Computed values

TiV2 [Fd-3m], +1.5% uniaxial strain parallel to [111] by MEAM (force field) => energy relative to the unstrained structure 1.801 meV atom⁻¹, σ_uniaxial (tensile > 0) 2.573 GPa